First-principles data

compound  symmetry  theory  calculated VBM–CBM gap [eV]  experiment
InLa4I5  C2/m, No. 12  DFT-HSE06  0.00  -
brizziite (NaSbO3)  -  DFT-HSE06  4.42  band gap 3.6 eV (ilmenite)
double perovskite MoVSr2O6  -  DFT-HSE06  1.40  -
SrTl3Br5  P4_1, No. 76  r2SCAN+rVV10  3.48  -
bismuthinite (Bi2S3)  -  DFT-PBE  1.38  band gap 1.3 eV (direct)
Hg3Se2F2  I2_13, No. 199  r2SCAN+rVV10  2.30  -
RbSbO2  C2/c  r2SCAN+rVV10  2.44  -
Sr2NBr  P-3m1, No. 164  r2SCAN+rVV10  2.09  -
BaRb2P2O7  R-3m, No. 166  DFT-HSE06  5.76  -
Zn2Ba5ON4  I4/mmm, No. 139  DFT-HSE06  1.30  -
CoFeW4B4  P4/mnc, No. 128  DFT-r2SCAN  0.00  -
Li2CsCl3  P-4m2, No. 115  r2SCAN+rVV10  6.13  -
R-phase FeBiO3  -  DFT-HSE06  3.55  -
YLuLi2Te4  R-3m, No. 166  DFT-HSE06  1.64  -
Cs2RbLuCl6  Fm-3m  an optimally tuned hybrid with spin-orbit coupling  8.62  -
MgCs4I6  Im-3m, No. 229  DFT-HSE06  4.41  -